Calculated properties

With rev-vdW-DF2, we obtain for the elementary step Al(CH₃CH(CH₂)CH₃)2F* → Al(CH₃CH(CH₂)CH₃)2* + F* over the Al–Rh-terminated (110) surface of RhAl (remark: this method puts whole depositions too far uphill) a ΔE_rxn (species adsorbed separately) of 0.61 eV.